Simulation summary

BaFe2PAs (space group Fmm2) by PBEsol+DMFT -> largest long-lived d-shell local moment in the paramagnetic state 0.286 Bohr magnetons, maximum equal-time d-shell moment 1.762 Bohr magnetons, m*/m_band 1.457
MoRhPt2Al4 (space group P4mm) by DFT-r2SCAN -> ρ_calc 10.16 g/cc, average nearest-neighbor distance ⟨d_NN⟩ 2.623 Å, lattice parameter along the a axis 3.067 Å, length of lattice vector c 12.11 Å, ⟨d⟩ from the Mo site to its 8 NNs 2.699 Å